Crystal  Space group  Case  Functional  Remark  Adsorption energy of H by RPBE [eV]  Adsorption energy of CH3 by RPBE [eV]  Adsorption energy of H less that of CH3 by RPBE [eV]
Fe2MnGe  Fm-3m  (110) surface  RPBE  relaxed again into space group I4/mmm  -0.73  0.54  -1.27